{"formula": "Pb4SnS3Se2", "sg": "#107", "xc": "DFT-r2SCAN", "theoretical direct band gap [eV]": 0.208}
{"formula": "Cd6S5Se", "sg": "#156", "xc": "B3LYP", "theoretical direct band gap [eV]": 2.130}
{"formula": "coccinite (mercuric iodide)", "case": "-1.2% biaxial strain in the (001) plane", "xc": "PBEsol0", "theoretical direct band gap [eV]": 2.617, "observed": "unstrained HgI2 (red tetragonal, P42/nmc): band gap 2.1 eV (300 K)"}
{"formula": "MgZn3Cd2O6", "sg": "Cm", "case": "-2% biaxial strain in the (100) plane", "xc": "r2SCAN+D3(BJ)", "theoretical direct band gap [eV]": 0.938}
{"formula": "potassium phosphide", "sg": "#194", "case": "+5.4% shear strain between [1-100] and [0001]", "xc": "PBE0", "theoretical direct band gap [eV]": 1.596}
{"formula": "orthorhombic barium titanate", "case": "+1% biaxial strain in the (001) plane", "xc": "DFT (LDA)", "theoretical direct band gap [eV]": 2.337, "observed": "unstrained BaTiO3 (P4mm): smallest direct gap 3.05 eV (298 K, optical absorption)"}
{"formula": "Al5InN6", "sg": "P-3m1", "xc": "DFT (LDA)", "theoretical direct band gap [eV]": 3.541}
{"formula": "ordered In0.5Ga0.5S0.125Se0.875", "sg": "#156", "xc": "HSE06@PBE", "theoretical direct band gap [eV]": 1.140}
{"formula": "ordered Mg0.375Cd0.25Zn0.375O", "sg": "#156", "case": "+3% uniaxial strain along [1-100]", "xc": "HSE06@PBE", "theoretical direct band gap [eV]": 2.142}
{"formula": "AlBNAs", "sg": "#187", "case": "on the lattice of AlBNP", "xc": "DFT-HSE06", "theoretical direct band gap [eV]": 1.173}
{"formula": "ordered Mg0.5Zn0.5WO4", "sg": "#3", "xc": "HSE06@PBE", "theoretical direct band gap [eV]": 5.018}
{"formula": "2H-lead iodide", "sg": "#164", "case": "+3% biaxial strain in the (0001) plane, other dimensions held", "xc": "GW (G0W0 from PBE)", "theoretical direct band gap [eV]": 3.158, "observed": "unstrained PbI2 (hexagonal, P-3m1): band gap 2.32 eV (298 K)"}
{"formula": "aluminum phosphide", "sg": "#216", "case": "on the lattice of AlAs", "xc": "DFT-PBE", "theoretical direct band gap [eV]": 2.332, "observed": "unstrained AlP (zincblende, F-43m): smallest direct gap 3.62 eV (298 K)"}
{"formula": "molybdenum diselenide", "case": "sheet, on the lattice of MoS2", "xc": "revPBE", "theoretical direct band gap [eV]": 1.847}
{"formula": "ordered Hf0.5Ti0.5O2", "sg": "#115", "case": "on the lattice of HfZrO4", "xc": "DFT-HSE06", "theoretical direct band gap [eV]": 3.745}
{"formula": "ordered PbHf0.5Ti0.5O3", "sg": "#99", "case": "+0.75% biaxial strain in the (100) plane", "xc": "r2SCANh", "theoretical direct band gap [eV]": 4.020}